Computed values

With LDA+SOC, we obtain for WCu [Pm-3m] (remark: doubtful: it includes the strain energy of another functional's geometry) a formation energy of 0.61 eV per atom.
With PBE, we obtain for Rb₆KMnAs₄ [#31] a formation energy of -0.27 eV per atom.
With r²SCAN+rVV10, we obtain for ordered Si₃.₅Ge₀.₅C₃ [#160] a formation energy of -0.14 eV per atom.
With PBE, we obtain for TaNbP2 [P-6] a formation energy of -0.44 eV per atom.
With PET-OMAD-S (machine-learned potential), we obtain for Sc₃Al₂InN₆ [#2] (ordering with P-1 symmetry, 43% of pairs unlike) a formation energy of -1.37 eV per atom.
Calculations on RuCuAl₂ [#123] with PET-OMat-S (machine-learned potential) yield a formation energy of -0.52 eV per atom.
Calculations on InGa₂As₃ [#156] with PBEsol+D3(BJ) (remark: doubtful: it includes the strain energy of another functional's geometry) yield a formation energy of -0.22 eV per atom.
With PBEsol, we obtain for Sn3Si2 [Cm] a formation energy of 0.10 eV per atom.
Calculations on B₅AlSb₆ [#156] with PBE yield a formation energy of 0.38 eV per atom.
Calculations on BaCaHfSnO₆ [#216] with PBE (remark: doubtful: it includes the strain energy of another functional's geometry) yield a formation energy of -2.70 eV per atom.
Calculations on LaTiAl₂O₆ [#123] with PBE yield a formation energy of -2.78 eV per atom.
Calculations on PtIr₇Ge₇Si [#8] with MACE-MPA-0 (machine-learned potential) yield a formation energy of -0.40 eV per atom.